Simulation summary

Task: estimate the HSE06 result for MgAg2Cu in I4/mmm (-2.4% biaxial strain in the (110) plane).
Answer: average DOS within approximately ±0.2 eV of the Fermi level 0.242 states/eV per atom, average electron speed at the Fermi level 14.87 10⁵ m/s, E$_{strain}$ 8.663 meV/atom and average in-plane normal stress (+ tensile, − compressive) -3.442 GPa

Task: estimate the PBEsol+SOC result for Ag3 As1 Se4 in P$\bar{4}$3m, cubic ((111) in-plane biaxial strain of -1.6%).
Answer: average DOS within approximately ±0.2 eV of the Fermi level 0.417 states/eV per atom

Q: What does MS2 give for Al3 Ni2 Ti1 in P4/mmm, tetragonal?
A: The average DOS within approximately ±0.2 eV of the Fermi level is 0.524 states/eV per atom.

Task: estimate the r²SCAN-L result for Al2Cu in Pmmm (remark: doubtful: it relaxed to a cell whose proportions differ from the given one's by over 8%).
Answer: average DOS within approximately ±0.2 eV of the Fermi level 0.336 states/eV per atom

Q: What does r²SCAN+rVV10 give for Ag4 Pd1 Sn1 in C2/m, monoclinic?
A: The average DOS within approximately ±0.2 eV of the Fermi level is 0.298 states/eV per atom.

Task: estimate the v2-sregTM result for Al2 Co3 Nb1 in P4/mmm, tetragonal (under 10 GPa pressure).
Answer: average DOS within approximately ±0.2 eV of the Fermi level 0.462 states/eV per atom

Q: What does r²SCAN+SOC give for TaWC in Cm?
A: The average DOS within approximately ±0.2 eV of the Fermi level is 0.344 states/eV per atom.

Task: estimate the HSE03 result for As2 Ba1 Cu2 in P4/nmm, tetragonal.
Answer: average DOS within approximately ±0.2 eV of the Fermi level 0.333 states/eV per atom

Task: estimate the optB88-vdW result for Ge1 Si1 W1 in P$\bar{6}$2m, hexagonal (cell parameters taken from RuGeSi) (remark: doubtful).
Answer: average DOS within approximately ±0.2 eV of the Fermi level 0.588 states/eV per atom

Task: estimate the LDA result for Mo1 Pd1 Ti1 in P4/nmm, tetragonal (cell parameters taken from VMoPd).
Answer: average DOS within approximately ±0.2 eV of the Fermi level 0.628 states/eV per atom

Task: estimate the rSCAN result for B2 V1 in R$\bar{3}$m, rhombohedral ([0001] axis strained uniaxially by +1.6%).
Answer: average DOS within approximately ±0.2 eV of the Fermi level 0.193 states/eV per atom

Task: estimate the LDA result for As1 Cs1 in Cmcm, orthorhombic.
Answer: average DOS within approximately ±0.2 eV of the Fermi level 0.452 states/eV per atom

Task: estimate the BLYP result for Ag2 Ca3 Pd1 in P4/mmm, tetragonal (remark: doubtful).
Answer: average DOS within approximately ±0.2 eV of the Fermi level 0.537 states/eV per atom

Task: estimate the HSE06 result for Al1 Mo1 Pt1 W1 in F$\bar{4}$3m, cubic.
Answer: average DOS within approximately ±0.2 eV of the Fermi level 0.584 states/eV per atom, average electron speed at the Fermi level 4.476 10⁵ m/s, G$_{VRH}$ 73.36 GPa, Young's modulus (Voigt–Reuss–Hill average) 200.3 GPa, elastic constant C$_{11}$ 296.8 GPa and elastic constant C$_{12}$ 222.8 GPa

Task: estimate the PBEsol+SOC result for MgTi2Pt2 in Immm.
Answer: average DOS within approximately ±0.2 eV of the Fermi level 0.917 states/eV per atom, largest atomic spin magnetic moment 0.333 μ_B and maximum on-site orbital magnetic moment (absolute value) 0.005 μ_B

Q: What does r²SCAN give for As2 Nb1 Ni1 Sr1 in I$\bar{4}$m2, tetragonal?
A: The average DOS within approximately ±0.2 eV of the Fermi level is 0.736 states/eV per atom.

Q: What does HSE06 give for Ca1 Ge1 Si3 in Fmm2, orthorhombic?
A: The average DOS within approximately ±0.2 eV of the Fermi level is 0.238 states/eV per atom.

Q: What does rMS-RPBEl give for NbMo2 in P4/mmm (remark: doubtful)?
A: The average DOS within approximately ±0.2 eV of the Fermi level is 0.492 states/eV per atom.

Q: What does r²SCAN give for Mo4 Ta1 Ti1 in Cmmm, orthorhombic?
A: The average DOS within approximately ±0.2 eV of the Fermi level is 0.555 states/eV per atom, the Drude plasma energy ħω_p averaged over directions is 6.418 eV and the product of resistivity and electron mean free path, averaged over directions is 8.579 10⁻¹⁶ Ω m².

Task: estimate the PBEsol result for Ni5 Ta1 in Cmmm, orthorhombic (cell parameters taken from VNi$_5$).
Answer: average DOS within approximately ±0.2 eV of the Fermi level 0.744 states/eV per atom

Q: What does HISS+SOC give for O1 P2 Zr2 in C2/m, monoclinic ((100) in-plane biaxial strain of -2%)?
A: The average DOS within approximately ±0.2 eV of the Fermi level is 0.078 states/eV per atom, the E$_{strain}$ is 11.69 meV/atom and the average in-plane normal stress (+ tensile, − compressive) is -5.079 GPa.

Task: estimate the LDA result for CaP2 in P21/m (on the lattice of CaAs2).
Answer: average DOS within approximately ±0.2 eV of the Fermi level 0.238 states/eV per atom

Task: estimate the WC result for Zr2MoAu in P4/mmm (+2.25% shear strain between [100] and [001]).
Answer: average DOS within approximately ±0.2 eV of the Fermi level 0.778 states/eV per atom, average electron speed at the Fermi level 3.918 10⁵ m/s, E$_{strain}$ 1.006 meV/atom and τ$_{shear}$ 0.839 GPa

Task: estimate the WC result for MoCuFeAl in P4mm.
Answer: average DOS within approximately ±0.2 eV of the Fermi level 0.655 states/eV per atom and average electron speed at the Fermi level 3.127 10⁵ m/s